Task: estimate the HISS result for interstitial Pt in alpha-Al2O3 [R-3c] (net spin 0 μB at charge 0 and 1 μB at charge -1, in a metastable form at charge 0) (remark: one charge is never the lowest (negative U); from an extrapolated curve; such values missed their lab check).
Answer: lattice relaxation energy in charge state -1, starting from the relaxed structure of charge state 0 2.63 eV

Task: estimate the HSE06 on r2SCAN geometries result for an O atom (bonded to 2 Ga and 1 Zn; 2.82 Å from the defect) at an O vacancy (charge +2; the missing O was bonded to 2 Ga and 1 Zn; nearest metals Ga at 2.3 Å, Ga at 2.5 Å, Ga at 2.6 Å, Zn at 3.1 Å and Ga at 3.4 Å) in amorphous Ga-Zn oxide (Ga:Zn = 2:1) (remark: such values missed their lab check; a learned potential made the glass).
Answer: electric quadrupole coupling constant C_Q of the O-17 nucleus 6.51 MHz

Task: estimate the rev-vdW-DF2 result for the reaction 12 ScSi(s) + [Sc(N(CH3)2)3]2(g) → 8 ScH2(s) + 6 ScN(s) + 12 SiC(s) + 10 H2(g) (remark: this method missed its lab check, putting depositions too far uphill).
Answer: electronic contribution to the reaction energy -18.62 eV, reaction Gibbs energy at 200 °C with all gaseous species at partial pressures of 1 bar -25.18 eV, reaction Gibbs energy at 300 °C with all gaseous species at partial pressures of 1 bar -25.76 eV and reaction Gibbs energy at 400 °C with all gaseous species at partial pressures of 1 bar -26.37 eV

Task: estimate the HSE06 hybrid DFT result for N_O near the a-Al2O3/a-InGa3Zn2O8 interface (d = 1.1 Å from interface 1 into a-InGa3Zn2O8, first shell 2 Ga / 1 In) (remark: one site in one model; this method missed its lab check).
Answer: isotropic HFCC (14N) of the atom with the largest spin population, charge state +3 26.9 MHz

Q: What does DFT (PBEsol) give for antipolar orthorhombic (Pbca) HfO2 doped with 6.25 cat.% Ca, charge-compensated by oxygen vacancies on 3.12% of the O sites (εxx = εyy = +2% referred to the polar phase's (001) plane, this phase's own lowest-energy orientation, one SQS realization, Hf30Ca2O62) (remark: not checked against measurements)?
A: The smallest pseudocubic lattice constant is 4.929 Å, the bpc (apc ≤ bpc ≤ cpc) is 5.122 Å and the largest of the three pseudocubic cell lengths is 5.343 Å.

Task: estimate the r2SCAN+rVV10 on rev-vdW-DF2 geometries result for an ordered monolayer of the carboxylic acid C12H22O2 (R-COOH → RCOO* + H*, R = undec-10-enyl, H* on a surface anion) on bare AlN(10-10) (remark: not checked against measurements; a small difference, which magnifies errors).
Answer: reaction energy ΔEr per molecule inserted into the monolayer (from 2.59 to 3.24 molecules/nm², negative if downhill) -5.7 eV and reaction energy ΔEr per molecule inserted into the monolayer (from 3.24 to 4.32 molecules/nm², negative if downhill) -3.1 eV

Q: What does harmonic transition-state theory on optB88-vdW//rev-vdW-DF2 give for the reaction Hf(NH3)CpCl* → Hf(NH2)CpCl* + H* on Hf/N-terminated HfN(100) (remark: the same calculation in rev-vdW-DF2 missed its lab check on barriers; the barrier may be too low, as DFT didn't follow the whole path)?
A: The log10 of the forward rate constant in s⁻¹ at 200 °C is 7.4, the log10 of the forward rate constant in s⁻¹ at 300 °C is 8.4, the log10 of the forward rate constant in s⁻¹ at 400 °C is 9.1 and the common logarithm of the rate constant of the back reaction in s⁻¹ per site, at 300 °C and unit coverages is -9.0.

Task: estimate the LC-ωPBE-D3(BJ)/SMD//B3LYP-D4 result for aqueous-phase scission of the indium–nitrogen bond in InF2(H2O)-NHIn(OH)2(H2O) (a molecular model for InN) by the F⁻ ion (3 additional explicit H₂O, etchant at 1 mol L⁻¹, path starting with binding of the new group at the metal center) (remark: this method missed its lab check; includes the metal's uptake of water; the metal may hold too few waters; forms with a further bridge, which can be much lower, were left out).
Answer: Gibbs energy change ΔG for forming the prereaction complex from the separated reactants at 25 °C -27.8 kJ/mol, ΔG of TS1 for In-F bond formation at 25 °C with respect to the separate reactants 2.8 kJ/mol, ΔG(INT) relative to isolated reactants (bond unbroken, new metal-bound group other than H₂O, T = 25 °C) -36.8 kJ/mol, free energy of the second transition state (In–N bond breaking) relative to the isolated reactants at 25 °C 42.7 kJ/mol and ΔGPC relative to isolated reactants (T = 25 °C) -42.7 kJ/mol